SrSO4 (strontium sulphate) (I4_1/a) / r2SCAN with spin–orbit coupling / magnitude of the valence-band spin splitting: 0.00 meV / α (VB spin splitting): 0.00 eV Å / conduction-band spin splitting: 0.00 meV / CB spin-splitting coefficient α: 0.00 eV Å
C4H9N3O6 (P1) / r2SCAN with spin–orbit coupling / magnitude of the valence-band spin splitting: 0.00 meV / conduction-band spin splitting: 0.00 meV
CaAgSeBr (R-3m) / r2SCAN with spin–orbit coupling / magnitude of the valence-band spin splitting: 0.00 meV / α (VB spin splitting): 0.00 eV Å / conduction-band spin splitting: 0.00 meV / CB spin-splitting coefficient α: 0.00 eV Å
MgZnTi2O6 (C2/c) / r2SCAN with spin–orbit coupling / magnitude of the valence-band spin splitting: 0.00 meV / α (VB spin splitting): 0.00 eV Å / conduction-band spin splitting: 0.00 meV / CB spin-splitting coefficient α: 0.00 eV Å
C24H18Cl4N2O8 (P-1) / r2SCAN with spin–orbit coupling / magnitude of the valence-band spin splitting: 0.00 meV / α (VB spin splitting): 0.00 eV Å / conduction-band spin splitting: 0.00 meV / CB spin-splitting coefficient α: 0.00 eV Å
γ-BiB3O6 (P21/c) / r2SCAN with spin–orbit coupling / magnitude of the valence-band spin splitting: 0.00 meV / α (VB spin splitting): 0.00 eV Å / conduction-band spin splitting: 0.00 meV / CB spin-splitting coefficient α: 0.00 eV Å
SrLaAlS4 (P2_1/m) / r2SCAN with spin–orbit coupling / magnitude of the valence-band spin splitting: 0.00 meV / α (VB spin splitting): 0.00 eV Å / conduction-band spin splitting: 0.00 meV / CB spin-splitting coefficient α: 0.00 eV Å
Fr2ZrI6 (Fm-3m) / r2SCAN with spin–orbit coupling / magnitude of the valence-band spin splitting: 0.00 meV / α (VB spin splitting): 0.00 eV Å / conduction-band spin splitting: 0.00 meV / CB spin-splitting coefficient α: 0.00 eV Å
Sr2YSbO6 (R-3) / r2SCAN with spin–orbit coupling / magnitude of the valence-band spin splitting: 0.00 meV / α (VB spin splitting): 0.00 eV Å / conduction-band spin splitting: 0.00 meV / CB spin-splitting coefficient α: 0.00 eV Å
LiTlZnF4 (P2_1/m) / r2SCAN with spin–orbit coupling / magnitude of the valence-band spin splitting: 0.00 meV / α (VB spin splitting): 0.00 eV Å / conduction-band spin splitting: 0.00 meV / CB spin-splitting coefficient α: 0.00 eV Å
RhTaO4 (I4_1md) / r2SCAN with spin–orbit coupling / magnitude of the valence-band spin splitting: 0.00 meV / conduction-band spin splitting: 40 meV
Ca4AsSe2Cl (I4/mmm) / r2SCAN with spin–orbit coupling / magnitude of the valence-band spin splitting: 0.00 meV / α (VB spin splitting): 0.00 eV Å / conduction-band spin splitting: 0.00 meV / CB spin-splitting coefficient α: 0.00 eV Å
Cs3As5O9 (P31m) / r2SCAN with spin–orbit coupling / magnitude of the valence-band spin splitting: 0.00 meV / conduction-band spin splitting: 0.00 meV / CB spin-splitting coefficient α: 0.12 eV Å
GeSe2 (germanium(IV) selenide) (Fdd2) / r2SCAN with spin–orbit coupling / magnitude of the valence-band spin splitting: 3 meV / conduction-band spin splitting: 23 meV / CB spin-splitting coefficient α: 0.08 eV Å
C10H16N2O7 (P1) / r2SCAN with spin–orbit coupling / magnitude of the valence-band spin splitting: 0.00 meV / conduction-band spin splitting: 0.00 meV
C22H16O (P-1) / r2SCAN with spin–orbit coupling / magnitude of the valence-band spin splitting: 0.00 meV / α (VB spin splitting): 0.00 eV Å / conduction-band spin splitting: 0.00 meV / CB spin-splitting coefficient α: 0.00 eV Å